Simulation summary

With PBEsol ΔSCF on r²SCAN+rVV10 geometries, we obtain for a surface Cu atom (bonded to 9 Cu, and to O of the adsorbate; 0.1 Å above the adsorbate-free surface's top heavy atom; one of 2 alike) beside intact adsorbed HCHO on bare Cu(111) (coverage 1.14 per nm²) a Cu 2p3/2 binding energy (referenced to the Fermi level, calibrated to one measured line) of 932.44 eV and a XPS chemical shift of Cu 2p3/2 from the substrate component of -0.37 eV.